- a-C:H network whose H atomic fraction is 36% (represented by C96H54), reaction C-C + HBr → C-Br + H-C of one molecule with one C-C bond, at one 1.58 Å bond picked for a low transition state, with the attacked C bonded to 1 H and 2 C, and the leaving C to 4 C at angles of 91°, 113° and 133° to the bond, in the product: r²SCAN+rVV10 (remark: the glass is a bond-switching model; the search may have missed a lower form) net Bader charge of the carbon atom under attack -0.28 e, Bader effective charge of the departing C atom 0.01 e, partial charge (Bader) on the molecule's Br -0.16 e, net Bader charge on the transferring H 0.00 e